Simulation summary

We ran r2SCAN+rVV10 on Te substituting for Se in beta-InSe (space group P63/mmc) (1 in 16) and found that its substitutional energy is 0.54 eV.
We ran r2SCAN meta-GGA on an yttrium atom occupying a platinum lattice site in cubic platinum pernitride (space group Pa-3) (1/8 substitution) and found that its substitutional energy is -1.80 eV.
When a manganese atom occupying a zinc lattice site in kesterite copper zinc germanium sulfide (1/5 substitution) is calculated with DFT-LDA (remark: doubtful: it includes the strain energy of another functional's geometry), the substitutional energy is 1.26 eV.
When P substituting for Sb in RbKNaSb (space group F-43m) (1 in 8) is calculated with OFR2 (remark: doubtful: it includes the strain energy of another functional's geometry), the substitutional energy is 0.96 eV.
When a lanthanum atom occupying a barium lattice site in hexagonal BaMgAu (space group P-6m2) (1/8 substitution) is calculated with DFT (PBEsol) (remark: doubtful), the substitutional energy is 0.09 eV.
We ran r2SCAN+D3(BJ) on a gallium atom occupying a zinc lattice site in tetragonal Mg₂CdZnO₄ (space group P-4m2) (1/8 substitution) and found that its substitutional energy is -0.56 eV.
We ran DFT (PBEsol) on a germanium atom occupying an indium lattice site (site 1 of 2) in tetragonal Zr₅AgIn₄ (space group P4/mmm) (1/16 substitution) and found that its substitutional energy is -0.12 eV.
We ran r2SCAN meta-GGA on a ruthenium atom occupying a vanadium lattice site in monoclinic copper(II) orthovanadate (space group P2₁/c) (1/4 substitution) (remark: not the ground state; doubtful) and found that its substitutional energy is 6.31 eV.
We ran MS2 on an aluminum atom occupying a silicon lattice site (site 3 of 3) in rhombohedral Si₇CGe₆ (space group R3) (1/14 substitution) (remark: doubtful: it includes the strain energy of another functional's geometry) and found that its substitutional energy is 0.72 eV.
When an arsenic atom occupying a sulfur lattice site (6-fold site) in monoclinic AgBi₂S₃F (space group P2₁/m) (1/12 substitution) is calculated with r2SCAN meta-GGA, the substitutional energy is 1.55 eV.
We ran r2SCAN+rVV10 on Nb substituting for Sr (10-fold site) in Sr3V2O8 (space group R-3m) (1 in 6) and found that its substitutional energy is 5.85 eV.
We ran rVV10 on Mg substituting for Pd in PdAl (space group P213) (1 in 16) (remark: doubtful: it includes the strain energy of another functional's geometry) and found that its substitutional energy is 1.35 eV.